DFT results

crystal & system & method & remark & isotropic ¹¹⁵In hyperfine coupling [MHz] & principal ¹¹⁵In hyperfine value (smallest in size) [MHz] & principal ¹¹⁵In hyperfine value (middle in size) [MHz] & principal ¹¹⁵In hyperfine value (largest in size) [MHz] \\
\hline
a-InGaZnO4 (cooling rate 3 K/ps) & In atom (neighbours O at 2.10, 2.16, 2.19, 2.25, 2.25 and 2.43 Å; nearest metal In at 3.10 Å; 2.49 Å from the defect) at interstitial H (charge 0; as H on metal; nearest metals Zn at 1.8 Å, Zn at 1.9 Å, In at 2.5 Å, Ga at 2.8 Å and Zn at 3.4 Å) & LAK on r2SCAN geometries & a learned potential made the glass; the structure isn't a minimum in HSE06; the isotropic part lacks core polarization; this form is never the stable one in HSE06 & -78.0 & -76.7 & -77.3 & -80.0 \\